First-principles data

Formula; Symmetry; Case; Method; Result
RbHgBiBr6; P312; (11-20) surface, 3.7 Å film; HSEsol; computed smallest direct gap 3.701 eV
Nb2W2S7Se; P1; I substituting for S (site 6 of 7), 1 in 28; rVV10; electronic density of states near the Fermi level (within about 0.4 eV) 0.481 states/eV per atom
RuCo2Ni2Al5 (110); No. 99; 8.2 Å film; MACE-MPA-0 (machine-learned potential); surface energy γ 1.86 J/m2
Hg2ZnS2Se; No. 8; Te atom occupying a S lattice site (site 4 of 4), 1 in 12; DFT (PBEsol); computed E_LUMO − E_HOMO 0.000 eV
HfSc2Pt2Ag3; No. 38; -; MACE-MPA-0 (machine-learned potential); B_0 87 GPa
ScZr8; -; (10-10) slab, about 7 Å thick ({11-20} on the underlying hexagonal axes), with Hf for the outermost Zr; DFT (PBEsol); electron work function 4.24 eV
ordered AlAs0.4Sb0.6 (11-20); No. 160; 8.4 Å film; HSE06 hybrid DFT; computed smallest direct gap 1.779 eV
PbHg4Se5 (100); No. 44; 8.8 Å film; r2SCAN meta-GGA; CBM depth below vacuum 4.19 eV